Simulation summary

ZrO2 (P42/nmc), In on Zr's site, with the pure elements as reservoirs | rev-vdW-DF2 with HSE06 band edges (remark: not checked against measurements) | formation energy with the Fermi level at midgap: 6.14 eV | thermodynamically stable charge state at EF = E_VBM + Eg/2: -1 e
beta-Ga2O3 (C2/m), In on Ga's site, on the 4i site with 6 O neighbours at a mean 2.00 Å, with the pure elements as reservoirs | HSE06 hybrid DFT (remark: not checked against measurements) | formation energy with the Fermi level at midgap: 1.11 eV | thermodynamically stable charge state at EF = E_VBM + Eg/2: 0.00 e | defect formation energy at the valence band maximum (q = 0): 1.11 eV
3C-SiC (F4̄3m), gold interstitial, with the pure elements as reservoirs | r2SCAN with HSE06 band edges (remark: a lower state may be missing; not checked against measurements) | formation energy with the Fermi level at midgap: 9.36 eV | thermodynamically stable charge state at EF = E_VBM + Eg/2: 1 e